Simulation summary

Crystal, Space group, Case, Method, Formation energy [eV]
erbium titanate pyrochlore, -, "neutral v_{O} defect, O-rich conditions", r²SCAN, 5.07
Ag2Al3La, #191, "neutral v_{Al} defect, Al-rich conditions", r²SCAN, 1.20
Ge5Te6, R-3m, "neutral Ge vacancy, Ge-rich", r2SCAN+D4, 0.51
spinel zinc gallate, -, "neutral v_{O} defect, O-rich conditions", HSE06, 5.17
low-temperature tetragonal CoLa2O4, -, "neutral v_{O} defect, O-rich conditions", r2SCAN+U, 5.34
Mg4ZnSe5, Cmc21, "neutral Zn vacancy, Zn-rich", r²SCAN, 4.25
AgAsGa2Se2, #119, "neutral v_{Se} defect, Se-rich conditions", r²SCAN, 2.28
BFeHO9P2Rb, #14, "neutral v_{O} defect, O-rich conditions", r2SCAN+U, 3.95
CuHg2InSe4, #8, "neutral v_{Se} defect, Se-rich conditions", r2SCAN+rVV10, 0.95
AlCo4Fe3, #229, "neutral v_{Co} defect, Co-rich conditions", r²SCAN, 1.97
Ag2MgSiTe4, I-42m, "neutral Ag vacancy, Ag-rich", r2SCAN+rVV10, 0.30
AuLa4Te3, #65, "neutral v_{La} defect, La-rich conditions", r2SCAN+rVV10, 2.55
B2FeIr5Mg2, #127, "neutral v_{Fe} defect, Fe-rich conditions", r²SCAN, 2.22
InAsS4, I-4, "neutral S vacancy, S-rich", r²SCAN, 0.85
Fe2NZr4, #227, "neutral v_{N} defect, N-rich conditions", r²SCAN, 4.37
CdCsLaTe3, #63, "neutral v_{Te} defect, Te-rich conditions", r2SCAN+rVV10, 2.68
Sr6HfO8, Fm-3m, "neutral O vacancy, O-rich", r²SCAN, 6.80
Nb2O4Sr, #57, "neutral v_{Nb} defect, Nb-rich conditions", r²SCAN, 3.69
Al2Ca3N4, #19, "neutral v_{N} defect, N-rich conditions", r²SCAN, 4.32
C4GaV8, #12, "neutral Va_{Ga} defect, Ga-rich conditions", r²SCAN, 3.70
inverse spinel magnesium gallate, #91, "neutral v_{O} defect, O-rich conditions", r²SCAN, 5.49
CrLi8O6, #185, "neutral v_{Li} defect, Li-rich conditions", r²SCAN, 2.84
Hf2CuN, Cmcm, "neutral N vacancy, N-rich", r²SCAN, 4.08
InRh2Te, #14, "neutral v_{In} defect, In-rich conditions", r²SCAN, 3.19
ordered Ba0.5Sr0.5V2N4, #162, "neutral Va_{N} defect, N-rich conditions", r²SCAN, 3.10
Sb(BF4)F4, Cmcm, "neutral B vacancy, B-rich", r2SCAN+rVV10, 12.37
CuHg2InS4, #82, "neutral v_{Cu} defect, Cu-rich conditions", r²SCAN, 1.13
Li4Nb2Ni3O16Sn3, #8, "neutral v_{O} defect, O-rich conditions", r2SCAN+U, 3.89
AgHg2AlTe4, I-42m, "neutral Te vacancy, Te-rich", r2SCAN+rVV10, 1.80
GaO6TeY, #163, "neutral v_{O} defect, O-rich conditions", r²SCAN, 3.42
CdS4Sc2 thiospinel, -, "neutral v_{S} defect, S-rich conditions", r2SCANh, 3.64
MgCr2O4, Cmcm, "neutral O vacancy, O-rich", r2SCAN+U, 5.39